DFT results

[DFT-r2SCAN] hafnium tantalum oxide (HfTa15O35) (No. 6): average volume per atom = 13.8 Å3/atom